Computed values

At the r2SCAN+rVV10 level, the etch step (*N)2SiF2 + CF4(g) → (*N)SiF3 + *N(CF3) (CF4 breaking the Si-N back bond; once the site has reacted with 1 HF) on amorphous Si$_3$N$_4$ with F and NH surface densities of 4.3 and 4.3 nm⁻², respectively (at the Si atom initially bonded to two F (1.58, 1.58 Å) and two N (1.72, 1.74 Å), 1.72 Å bond cleaved, 1.16 nm² surface cell) (remark: one patch of a glass that a learned potential made; one site of one small amorphous model; the surface is metastable, as it has a lower form) shows a Si-F distance at the transition state (a bond that the reaction forms) of 1.77 Å, a N-C distance at the transition state (a bond that the reaction forms) of 2.29 Å, a F-C distance at the transition state (a bond that the reaction breaks) of 1.99 Å, a Si-N distance at the transition state (a bond that the reaction breaks) of 1.85 Å and a lower bound on the transition state's imaginary frequency of 293 cm-1.